Computed values

Task: estimate the GGA-PBEsol result for orthorhombic Pd3Cu5 (Cmmm).
Answer: electronic density of states near the Fermi level (within about 0.4 eV) 0.575 states/eV per atom

Q: What does GGA-PBEsol give for cubic ZrPtIn (F-43m)?
A: The electronic density of states near the Fermi level (within about 0.4 eV) is 1.221 states/eV per atom.

Q: What does r²SCAN give for a neutral Al vacancy (site 2 of 4) in YZr3Al8 (P3m1) (36-atom cell)?
A: The electronic density of states near the Fermi level (within about 0.4 eV) is 0.534 states/eV per atom.

Q: What does GGA-PBEsol give for a neutral B_i center in monoclinic Zr3TiMoC5 (Cm) (30-atom supercell)?
A: The electronic density of states near the Fermi level (within about 0.4 eV) is 0.261 states/eV per atom.

Task: estimate the GGA-PBEsol result for Mn substituting for Ni (site 3 of 4) in Ca3Ni8In (R3m) (12.5% Mn).
Answer: electronic density of states near the Fermi level (within about 0.4 eV) 0.770 states/eV per atom, spin polarisation of the electronic states near the Fermi level -8.13 %, net μ_spin per cell 4.033 μ_B and largest on-site spin moment 3.181 μ_B

Q: What does SOGGA give for rhombohedral SrPuO4 (R-3m) (remark: doubtful)?
A: The electronic density of states near the Fermi level (within about 0.4 eV) is 0.637 states/eV per atom and the spin polarisation of the electronic states near the Fermi level is 100 %.

Q: What does rSCAN give for a neutral V_Sn center (4-fold site) in tetragonal Ca2Rh4Sn3Sb (P-4m2) (30-atom supercell)?
A: The electronic density of states near the Fermi level (within about 0.4 eV) is 0.503 states/eV per atom.

Q: What does vdW-DF-C09 give for Pt3Ni2Al3 (P4mm)?
A: The electronic density of states near the Fermi level (within about 0.4 eV) is 0.513 states/eV per atom.